- the gas-phase reaction InCl2Br → InCl2 + Br: PBE0-D3(BJ) In-Br bond distance to the departing ligand in the reactant complex 2.428 Å, cumulative Wiberg-Mayer bond order of the leaving ligand to the remaining fragment 1.00, relaxed force constant of the cleaved bond, before cleavage 201 N/m, sum of Bader atomic charges over the leaving ligand in the reactant -0.47 e, electronic bond dissociation energy without fragment relaxation 324 kJ/mol